Simulation summary

At the PBEsol ΔSCF on r2SCAN+rVV10 geometries level, a surface Cl atom (bonded to H and Hf; donating an H bond to Cl; 0.9 Å above the adsorbate-free surface's top heavy atom) beside reacted HF (split into F (on Hf) and H (on Cl)) on Cl-covered m-HfO₂(1̄11) surface with 2.3 nm⁻² terminal and 6.9 nm⁻² bridging Cl (adsorbed at an areal density of 0.76/nm²) (remark: its lab check passed, but had no case like this; other products may be lower) shows a BE(Cl 2p3/2) relative to E_vac of the surface prior to adsorption (single-line experimental calibration) of 205.60 eV.
At the rev-vdW-DF2 level, the band of the scissor of NH2 bonded to N and Ru (one mode per cell) at the reacting site after the step O-Ru(EtCp)* + N2H4 → O-Ru(NHNH2)* + EtCpH (earlier: Ru(EtCp)(dmpd) binds at O-H and loses dmpd as Hdmpd; dmpd = 2,4-dimethylpentadienyl) on (101) surface of α-cristobalite SiO₂ with 4.9 Q³ silanols/nm² (lateral cell size 1.6 nm²) (remark: such values missed their lab check in r2SCAN+rVV10; the product may have lower forms) shows a harm. freq. of 1576 cm^-1.
According to PBEsol, Zn_2 cluster on the clean RuO₂(110) surface (most stable structure located, not reacted with the substrate) (remark: the same calculation in r2SCAN+rVV10 missed its lab check; the slab's magnetism may be an artefact) has an E_b/n relative to isolated adatoms (positive = attractive) of 0.59 eV, an E_(N−1) + E_1 − E_N (adsorbed clusters and isolated adatom) of 1.17 eV, a formation energy per atom with respect to bulk metal of -0.20 eV and an E_b = (E_slab + n E_atom − E_cluster/slab)/n of 1.79 eV.
At the r2SCAN level, a Si dangling bond plus S, back-bonded to two Si and one O, near the interface of a HfO₂/SiO₂ stack on Si(001) (0.6 Å deep in Si, interface 1, top SiO₂/Si(001) interface) (remark: one site in one model; the site was built around H, so may be tight; a lower structure may be missing; the passivant also bonds to other atoms; a nearby site is lower; a lower state of another sort isn't counted; not checked against measurements) shows an E_b(S) at constant q = +1 (vs. free S atom, E_b > 0 means bound) of 2.86 eV.
At the r2SCAN level, Zr diffusion by exchange with a vacancy in ditantalum nitride (space group P3̄1m) (occupying the Ta lattice site, associated with a missing Ta atom) shows a net atomic charge of Zr from Bader analysis, lowest-energy state of 1.44 e, a μ(Zr) in the lowest-energy state of 0 μ_B, a ground-state relaxation volume of -0.8 Å^3 and a shortest Zr-N distance in the lowest-energy state of 2.21 Å.
According to r2SCAN, a regular O atom near the interface of nitrided SiO2 on the polar faces of 4H-SiC (1.5 Å into the amorphous SiO2 from interface 2, the C face, (000-1), of 4H-SiC against nitrided SiO2, total charge +1, reaction: H in a bond of the channel → H on the interface's O) (remark: one path at one site in one model; not checked against measurements) has a forward barrier height of 0.55 eV, a barrier height for the reverse reaction of 1.63 eV and a reaction energy of -1.07 eV.
At the PBEsol level, beryllium-doped o-HfO₂ (Pbcn), dopant content 3.12% of cation sites, compensating oxygen-vacancy content 1.56% of oxygen sites (coherent with the (111) plane of the polar phase at +2% biaxial strain, in its own most stable orientation, one SQS supercell (Hf₃₁BeO₆₃)) (remark: not checked against measurements) shows an energy relative to the polar orthorhombic Pca2_1 film of 43.8 meV per formula unit.
At the r2SCAN+rVV10//rev-vdW-DF2 level, CHCHC* on Al/Cu-terminated θ-CuAl₂(101) (remark: the same calculation in rev-vdW-DF2 missed its lab check) shows an energy of formation from CH₄(g) and H₂(g) of 4.49 eV.
According to rev-vdW-DF2, CH₃OH adsorbed on Mo(321) with an I precoverage of 5.4 nm⁻² (simulation cell of 1.11 nm² in the surface plane) has a Bader charge on the adsorbate (net) of -0.04 e, an adsorption-induced work function change of -0.43 eV and a highest harmonic vibrational frequency of the adsorbate of 3242 cm^-1.
According to PBEsol ΔSCF on r2SCAN+rVV10 geometries, a surface Cu atom (bonded to 2 O; 0.7 Å below the adsorbate-free surface's top heavy atom) beside reacted GaMe3 (split into C2H6Ga (on O) and CH3O (with O from the slab, with no bond to the surface)) on bare, unpassivated (111) Cu₂O (adsorbed at an areal density of 0.81/nm²) (remark: its lab check passed, but had no case like this; another termination may be more stable; the surface is metastable, as it has a lower form; includes a rearrangement of the slab; its calibration, in a metal, may not carry over; other products may be lower; less sure for a transition metal in a compound) has a BE(Cu 2p3/2) relative to E_vac of the surface prior to adsorption (single-line experimental calibration) of 937.62 eV.
At the r2SCAN on r2SCAN+rVV10 geometries level, the reaction Si-O + HBr → Si-Br + H-O of one molecule with one Si-O bond in amorphous phase of HfSiO₄ (for cleavage of one 1.6 Å bond chosen for its low transition- and final-state energies, with attack on Si bound to 4 O and the leaving O bridging 2 Si at 130°) (remark: barely checked against measurements; a learned potential made the glass; other bonds change too; probably about 0.2 eV too low, to judge by coupled cluster on molecules; the search is unsure in glasses with a metal; the highest of 2 saddles; includes the molecule's move from another atom, where it may react more easily; the attacked bond doesn't fully break; a higher saddle may lie on the way) shows a transition-state energy above the molecule's lowest state beside the bond of 0.19 eV.
At the DD-PBE0 on HSE06 geometries level, Tc on Zr's site in monoclinic ZrO2 (space group P21/c) (charge 0, spin 3/2, about C1 symmetry, nucleus: Zr with 7 O at 2.06 to 2.29 Å, 3.36 Å from the atom with the most spin) (remark: hardly checked against measurements for such a metal; the isotropic part is numerically unsure by about 3 MHz; the isotropic part lacks core polarization) shows an isotropic component of the ⁹¹Zr hyperfine tensor of -4.75 MHz.
According to optB86b-vdW on r2SCAN geometries, interstitial Pt in Pd2Si (space group P-62m) (remark: not checked against measurements; it pushes an atom of Pd off its site) has a solution energy of Pt relative to bulk Pt of 0.33 eV.
At the PBE0-D3(BJ)/SMD//B3LYP-D4 level, the aqueous cleavage of the Ti-O bond of Ti(OH)3-OTi(OH)3 (a cluster model of TiO2) by acid hydrolysis with H3O⁺ (4 further explicit waters, etchant at 1 mol/L, hydrolysis) (remark: this method missed its lab check; the change with temperature is unreliable; the metal has fewer neighbors than in many solids, so may react far more easily than its film; the metal may hold too few waters; ωB97M-V's barriers on metals are below measured ones; forms with a further bridge, which can be much lower, were left out) shows a lg(k/s⁻¹) per bond from Eyring theory at 80 °C and c(etchant) = 1 mol/L of 4.4 and a lg(k/s⁻¹) per bond from Eyring theory at 160 °C and c(etchant) = 1 mol/L of 4.6.
According to HSE06, N at an interstitial site (Nᵢ) in PZO (space group Pbam) (chemical potentials referenced to the elemental phases) (remark: a lower state may be missing; not checked against measurements) has a formation energy ΔE_f with the Fermi level at the center of the bandgap of 3.30 eV, a ground-state defect charge for E_F − E_V = E_g/2 of -1 e, an energy of formation for net charge +3 with the electron chemical potential at the VBM of -0.68 eV, an energy of formation for net charge 0 with the electron chemical potential at the VBM of 3.54 eV and an energy of formation for net charge -1 with the electron chemical potential at the VBM of 5.26 eV.
According to r2SCAN on HSE06 geometries, Sc on the Si site complexed with O at an interstitial site (Sc_Si–Oᵢ) in 4H-silicon carbide (4H polytype, charge +1, spin 1, on the quasi-cubic site of Si, about C1 symmetry, nucleus: Sc with 1 O at 2.03 Å and 5 C at 2.08 to 2.63 Å, part of the defect, 2.48 Å from the atom with the most spin) (remark: not checked against measurements; the ground state is unsure) has a ⁴⁵Sc quadrupolar coupling constant C_Q of 30.3 MHz.